monoclinic CsCu3TiSe4 (P2_1/m) | r²SCAN+rVV10 | selenium 4p occupation number per atom 4.8 | occupied Se 4p band centre relative to the VBM -3.24 eV
monoclinic Y6SiSe5 (C2/m) | DFT-r2SCAN | dNN(Y–Si) 2.77 Å | dNN(Y–Se) 2.89 Å
orthorhombic LaPu2N4 (Cmc2_1) | DFT-r2SCAN | Vzz at the La nucleus -4.34 ×10²¹ V/m² | ηQ(La) 0.75 | absolute value of the nuclear quadrupole coupling constant of lanthanum 21.6 MHz | highest nuclear quadrupole resonance frequency of lanthanum 4.36 MHz
Ca3DySb3 (Cc) | DFT-HSE06 (remark: 4f levels left out) | computed minimum vertical gap between the valence and conduction bands 1.24 eV | computed Eg (with SOC) 0.76 eV | computed direct band gap with SOC 1.04 eV
TlCu2RuCl8 (P-1) | r²SCAN+U+rVV10 | average Bader volume of Tl 30.8 Å^3 | average Bader volume of Cu 13.2 Å^3 | average Bader volume of Ru 12.5 Å^3 | average Bader volume of Cl 26.9 Å^3
orthorhombic Ba2Au3Ge (Pmm2) | DFT-r2SCAN | elastic tensor component C44 17.0 GPa | elastic tensor component C55 19.8 GPa | elastic tensor component C66 17.4 GPa
monoclinic PbScO(AsO4) (C2/c) | DFT-r2SCAN | ΔEf -2.20 eV atom⁻¹
orthorhombic Sr2PaO4 (Pbam) | DFT-r2SCAN | cell volume per atom 16.6 Å^3/atom
PtCu4Au4 (I4/mmm) | DFT-r2SCAN | DOS at the Fermi level (SOC included) 0.26 per eV per atom
cubic AgPd4Se8 (F-43m) | DFT-r2SCAN | interband contribution to ε2 at 3 eV 13 | interband contribution to ε2 at 5 eV 3.6
monoclinic K2LaBiS4 (P2/m) | r²SCAN+rVV10 | potassium 3p occupation number per atom 6.0 | occupied K 3p band centre relative to the VBM -12.78 eV | lanthanum 5d occupation number per atom 1.7 | lanthanum 4f occupation number per atom 0.2 | occupied La 4f band centre relative to the VBM -0.87 eV | bismuth 6s occupation number per atom 2.0
orthorhombic C5H8ClNO3 (P2_12_12_1) | r²SCAN+rVV10 | m*_DOS (electrons) 7.2 m0 | Nc at 300 K 4.8e+20 cm⁻³ | splitting between the lowest and second-lowest conduction bands 0.00 eV | hole effective mass 5.2 m0 | effective hole mass for density of states calculations 4.2 m0 | effective density of states in the valence band at 300 K 2.2e+20 cm⁻³
rhombohedral ScCr2GeS6 (R3) | DFT-r2SCAN | average Bader charge of Sc 1.86 e | average Bader charge of Cr 1.41 e | average Bader charge of Ge 1.21 e | average Bader charge of S -0.98 e
trigonal SrPdSbO6 (P312) | DFT-r2SCAN | average Bader charge of Sr 1.71 e | average Bader charge of Pd 1.62 e | average Bader charge of Sb 3.02 e | average Bader charge of O -1.06 e
monoclinic CoV2Te6 (C2/m) | r²SCAN+rVV10 | average Bader volume of Co 12.0 Å^3 | average Bader volume of V 11.4 Å^3 | average Bader volume of Te 31.7 Å^3
RbK2GdV2O8 (P-3m1) | r²SCAN shifted to the HSE06 gap | refractive index for 589 nm light polarised normal to the c axis 1.85 | nc(589 nm) 1.92